compound  symmetry  case  theory  remark  result
diamond cubic Si  -  S_Si-Niᵢ associate, charge +1, spin 1/2, about C1 symmetry, nucleus: Ni with 1 S at 2.22 Å and 5 Si at 2.28 to 2.57 Å, part of the defect and with the most spin  DD-PBE0 on HSE06 geometries  transition-metal guests' couplings missed their lab check; much of the isotropic part may be the PAW potential's error; the orbital term is left out, and may be large  A_iso(⁶¹Ni) -134 MHz
α-quartz GeO₂  -  Mg_Ge center, total magnetic moment 1 μB for q = +1 and 0 μB for q = 0  HISS  it has rearranged away from the named sites; the same atoms are lower as another defect; this method missed its lab check  trap level Et − Ev (+/0) 2.31 eV; trap depth Ec − Et (+/0) 4.61 eV
cubic HfC  No. 225  Ca_Hf center  DFT (r2SCAN)  not checked against measurements  defect formation energy of dissolved Ca, chemical potentials fixed by bulk Ca and bulk Hf 4.58 eV
one Se atom on free-standing graphene with a divacancy whose 4 rim atoms each carry one H  -  -  transition-state theory on HSE06-D3(BJ) on r2SCAN+rVV10 geometries  not checked against measurements; the atom probably desorbs more easily than it passes; rough, by a factor of ten or more; no tunnelling  log10 of the rate constant in s⁻¹ for crossing the barrier through the sheet from the landing site at 25 °C -25.2; log10 of the rate constant in s⁻¹ for crossing the barrier through the sheet from the landing site at 400 °C -4.4
a shorted capacitor of wurtzite AlN (0001) between Ru(0001) electrodes  -  8 cation planes thick, hcp Ru strained to fit the film, abrupt single-domain model, with 1/3 N added for each outermost cation at its top interface, at the bottom electrode  TASK on r2SCAN+rVV10 geometries  the same calculation in r2SCAN+rVV10 missed its lab check; includes any change in the interface's bonding  ΔφBn on switching P from pointing toward the electrode to pointing away from it -0.08 eV
a single Al adatom on Hf(0001)  -  -  DFT-PBEsol  -  dTS(ad–Hf), shortest, lowest-barrier hop 2.74 Å; zTS − z_top(clean) for the lowest-barrier hop 2.11 Å; absolute Hirshfeld spin moment of the adatom at the saddle point of the easiest hop 0.00 μ_B
amorphous multicomponent oxide with In, Ga and Zn cations in a mole ratio of 3:1:1  -  O atom (bonded to 3 In and 1 Ga at 1.91 to 2.38 Å), undefected host, quenched structure no. 8  DFT (r2SCAN)  such values missed their lab check; a learned potential made the glass  ¹⁷O C_Q 2.91 MHz; asymmetry parameter η of the electric field gradient tensor 0.87
BaZrO₃-based perovskite alloy with 1 Na on the Ba sublattice and 1 F on the O sublattice per 8 formula units  -  most stable configuration found, relaxed to zero stress, Amm2, apc ≤ bpc ≤ cpc, single-domain at 0 K, fixed strain  DFT-PBEsol  not checked against measurements; the cell is polar, so this may be a frozen ferroelectric's response; its symmetry isn't settled  large-signal permittivity along b over ±1 MV/cm 69.2; change in b-axis polarization from 0 to 1 MV/cm, for the stiffer sign of the field 5.54 μC/cm²; energy storage density at 1 MV/cm along b, in the stiffer direction 2.46 J/cm³; b-axis polarization induced by a 1 MV/cm field of the softer polarity 6.54 μC/cm²; energy storage density at 1 MV/cm along b, in the softer direction 2.75 J/cm³
m-HfO₂  -  Al_Hf-W_Hf associate, charge -1, spin 1, about C1 symmetry, nucleus: Hf with 7 O at 2.04 to 2.25 Å, 3.45 Å from the atom with the most spin  PBEsol on HSE06 geometries  hardly checked against measurements for such a metal; the isotropic part lacks core polarization  isotropic hyperfine coupling constant of ¹⁷⁷Hf 8.64 MHz; dipolar ¹⁷⁷Hf hyperfine coupling constant T (A∥ = a_iso + 2T) 0.29 MHz
V_O with added Se near the a-Al₂O₃/a-InGaZnO₄ interface  -  0.2 Å into the a-InGaZnO₄ from interface 1  hybrid DFT (HSE06)  one site in one model; a lower structure may be missing; the passivant doesn't stay bonded at the defect; includes a wider rearrangement of the stack; its depth differs with its charge; not checked against measurements  binding energy with respect to atomic Se (positive = exothermic binding) at EF = EV + Eg/2 of amorphous InGaZnO₄ 3.25 eV
polar orthorhombic (Pca21) HfO₂ with Y on 12.5% of the cation sites and compensating vacancies on 3.12% of the O sites  -  0% biaxially strained (111) film, disorder represented by a single Hf₂₈Y₄O₆₂ SQS, concerted polarization flip, polar and spacer layers exchanging roles  DFT (LDA)  the same calculation in r2SCAN+rVV10 missed its lab check; real films switch at far lower fields  homogeneous-switching coercive field from the path's steepest slope, forward 7.7 MV/cm; intrinsic Ec from the steepest slope of the path (backward) 2.3 MV/cm
gas-phase abstraction Ru(EtCp)2 + F → Ru(cyclo[C(CHCH3)CHCHCHCH])(EtCp) + HF  -  -  transition-state theory with Eckart tunneling on r2SCAN-D4//ωB97X-D3(BJ)  not checked against measurements; in ωB97M-V at 300 °C it's limited by collisions, so only an upper bound; overstated, as the saddle lies below the reactants; another path may be far faster  log10 rate constant (cm3 molecule-1 s-1, 100 °C, high-P limit) -9.3; log10 rate constant (cm3 molecule-1 s-1, 200 °C, high-P limit) -9.2; log10 rate constant (cm3 molecule-1 s-1, 300 °C, high-P limit) -9.2; log10 rate constant (cm3 molecule-1 s-1, 400 °C, high-P limit) -9.2
α-cristobalite SiO2(101) with 4.9 single silanols per nm²  -  one impact of a neutral 25 eV Ar atom, incident along the normal, on a line that passes 0.60 Å from H 0.1 Å above the top and 1.31 Å from O 0.3 Å below the top, slab at 0 K, depths below the host's highest atom, negative above it  r2SCAN molecular dynamics  the total energy wasn't well conserved; one trajectory, not a mean  slab kinetic energy at 1.2 fs 0.00 eV; slab kinetic energy at 7.1 fs 0.00 eV; slab kinetic energy at 13 fs 0.03 eV; slab kinetic energy at 19 fs 1.09 eV; slab kinetic energy at 22 fs 2.48 eV; slab kinetic energy at 26 fs 4.66 eV
reaction Ru(tmm)(CO)3* → Ru(CO)3* + tmm* on Al-terminated RuAl(100) precovered with 3.1 CH3CH(CH2)CH3 per nm²  -  1.61 nm² cell, tmm: trimethylenemethane  harmonic transition-state theory on RPBE//rev-vdW-DF2  only an estimate, as no saddle converged; may be too fast, as any rise to the separated fragments isn't counted  common logarithm of the reaction probability per surface collision from the gas phase at 300 °C, layer blocking not included -45.8
bilayer of α-In2Se3-type Ga2Te3 (fourfold side down) sliding from AbBcA BcCaB to AbBcA CaAbC stacking  -  stacking written from the bottom layer up, anion sites capitalized  DFT (LDA)  not checked against measurements; rough, as the gap is nearly or fully closed; a layer's own planes slip at some shifts, so it may keep its form only by symmetry  change in the electrostatic potential discontinuity, top-side minus bottom-side vacuum 68.0 mV; 2D ferroelectric polarization (half the magnitude of the out-of-plane dipole change per area on switching) 0.301 pC/m
SrTiO₃-based perovskite alloy with 6 Ca on the Sr sublattice and 6 Zr on the Ti sublattice per 8 formula units  -  single SQS, relaxed to zero stress  r2SCAN+rVV10  not checked against measurements; the perovskite cell's tilts and polarity may come from its cation order  formation energy relative to 0.25 perovskite SrTiO₃ + 0.75 perovskite CaZrO₃ 110.1 meV per formula unit
CaO (bulk)  Fm-3m  etch reaction CaO(s) + 2 HCl(g) + 2 NH3(g) → CaCl2(NH3)2(g) + H2O(g)  rev-vdW-DF2//r2SCAN+rVV10  only r2SCAN+rVV10 has a lab check's verdict  ΔE_overall per atom removed -1.05 eV
4H-SiC  -  Be_Si-Sc_Si associate, 4H polytype, charge -2, spin 1/2, on the hexagonal site of Si and the quasi-cubic site of Si, about Cs symmetry, nucleus: Si with 4 C at 1.83 to 1.90 Å, 1.83 Å from the atom with the most spin, mean of 2 alike  r2SCAN on HSE06 geometries  -  Voronoi atomic spin population ρ 0.002 electrons
otherwise clean Si0.75Ge0.25(001)-2×1  -  band of the Si-H stretch of SiH bonded to three Si (one mode per cell) at the reacting site before the step Cl* + H* → HCl(g) (at the two atoms of one dimer (Si-Cl and Si-H)), 2.4 nm² supercell  DFT-PBEsol  not checked against measurements; rough, from few k-points  in-plane IR intensity per cell (x + y) 17 km/mol
activated complex of the insertion SiH₂Cl₂(g) + GeH₂(g) → GeH₃SiHCl₂(g)  -  singlet reaction channel  ωB97X-D3(BJ)  -  abs(ν_imag) 181 cm-1; net Hirshfeld charge on the first reactant moiety 0.03 e
dangling bond on twofold Al-coordinated O with H added near the interface between amorphous Al₂O₃ and a WSe₂ monolayer  -  1.3 Å into the a-Al₂O₃ from interface 1  HSE06+D3(BJ)  one site in one model  net spin moment, q = 0 0.00 μ_B
F at the coincidence interface of Cu(111) with Ta-terminated trigonal Ta2N(0001)  -  most stable interstitial site, one solute atom per 0.72 nm², matched at 13:9 surface cells, rotated by 13.9°, Ta2N strained by -1.2% and -1.2%  DFT (r2SCAN)  not checked against measurements; an idealized interface, with no sites tried inside the Ta2N  E_seg relative to a substitutional site in bulk Cu (negative if bound) -0.99 eV
interfacial Ge dangling bond (Si₂Ge back-bonds) at SiO₂ on unstrained Si₀.₂₅Ge₀.₇₅(001)  -  0.9 Å into the Si0.25Ge0.75 from interface 1, total charge 0, reaction: Ge-H + H2O → Ge-OH + H2  hybrid DFT (HSE06)  one path at one site in one model; the products have a lower arrangement; not checked against measurements  product-state energy referenced to the isolated neutral passivated defect and gaseous H₂O 0.91 eV
cubic Ir  No. 225  Al_Ir–F_Ir pair (with F off-center), 108-site supercell, pair separation 4.23 Å, lattice-site separation 3.85 Å, no common host neighbors, F coordinated by 3 Ir  DFT (r2SCAN)  this method missed its lab check on indium's pairs in Cu and Ag; may include binding to the vacancy beside F  binding energy Eb (positive values indicate an attractive interaction) -0.177 eV
amorphous multicomponent oxide with In, Ga and Zn cations in a mole ratio of 1:1:2  -  O atom (bonded to 1 Ga and 2 Zn; 3.29 Å from the defect) at an O vacancy (charge 0; the missing O was bonded to 1 Ga and 2 Zn; nearest metals Zn at 1.6 Å, Ga at 1.6 Å, Zn at 2.1 Å, Zn at 3.3 Å and Ga at 3.3 Å)  DFT (r2SCAN)  such values missed their lab check; a learned potential made the glass; includes a lasting rearrangement of the glass  ¹⁷O C_Q 4.83 MHz; asymmetry parameter η of the electric field gradient tensor 0.23
zinc-blende ZnSe  F-43m  As on Se's site, charge -1, no free-carrier scattering, 1e20 defects/cm³, 300 K, relaxation-time approximation  HSE06 (partly with r2SCAN force constants) + T-matrix and Boltzmann transport  the same calculation in r2SCAN missed its lab check on dopants that give free carriers; the defect's scattering is probably a little low; the change in the bonds probably reaches beyond the atoms calculated  ν at 50% cumulative κL 1.4 THz; Λph at 50% cumulative κph 100 nm
cubic ZrC  No. 225  Pd diffusion by exchange with a vacancy, at a Zr lattice site with a paired Zr vacancy, rich limits bounded by the pure elements or by spontaneously forming vacancies, no competing compounds included  RPBE on r2SCAN geometries  the same calculation in r2SCAN missed its lab check; a lower path may be missing; diffusion in real samples may be far faster  Ea for diffusion, equilibrium cv, Zr-rich 8.29 eV; Ea for diffusion, equilibrium cv, C-rich 7.42 eV
O-modified Al(110) (2.2 O nm⁻² added to the bare surface)  -  recoil ejection of O from the surface, outermost O atom with 3 O-Al bonds to the surface, 9.691 eV recoil along the outward surface normal, 0.90 nm² cell, 0 K, single trajectory  r2SCAN molecular dynamics  -  normal translational energy En of O at time 5.07 fs 8.60 eV; normal translational energy En of O at time 10.69 fs 6.29 eV; normal translational energy En of O at time 16.22 fs 4.31 eV; normal translational energy En of O at time 24.2 fs 2.98 eV; normal translational energy En of O at time 33.48 fs 2.11 eV; normal translational energy En of O at time 44.23 fs 1.56 eV
Ga7AlAs8  F-43m  interstitial P, an ordered alloy  DD-RSH-CAM  a lower state may be missing; this method missed its lab check  highest stable charge state 1 e; lowest thermodynamically stable charge state -1 e
unsaturated bond on a Ga atom bonded to three As atoms, close to the interface of HfO₂ on GaAs(110)  -  1.0 Å into the GaAs from interface 1, the upper (110) face of GaAs against HfO2, total charge +1, reaction: Ga-H + H on an anion → bare Ga + H2  DFT (r2SCAN)  one path at one site in one model; the reactants have a lower arrangement; not checked against measurements  initial-state energy relative to an isolated neutral dangling bond, gas-phase H₂ and a hole at the valence-band maximum of GaAs -0.79 eV
amorphous Si₃N₄ with NH₂ and NH surface densities of 4.3 and 4.3 nm⁻², respectively  -  C atom (in C7H6O; bonded to H and 2 C; one of 5 alike) of reacted benzaldehyde (inserted into a surface Si-N bond), surface concentration Γ = 0.86 nm⁻²  PBEsol ΔSCF on r2SCAN+rVV10 geometries  not checked against measurements; one small patch, and a learned potential made the glass; the surface is metastable, as it has a lower form; other products may be lower  core-level C 1s binding-energy shift (relative to C bonded to H and 2 C in gaseous benzaldehyde, a mean over 5 such atoms) -1.24 eV
the reaction WF6* → WF5* + F* on Si-terminated tetragonal WSi2(112) precovered with 6.4 Cl per nm²  -  1.24 nm² cell  harmonic transition-state theory on r2SCAN+rVV10//rev-vdW-DF2  the same calculation in rev-vdW-DF2 missed its lab check on clean surfaces' barriers; the layer has a lower arrangement that the search missed; the surface itself rearranges; may include a further rebuilding of the surface; may be too fast, as any rise to the separated fragments isn't counted  common logarithm of the reaction probability per surface collision from the gas phase at 300 °C, layer blocking not included -4.8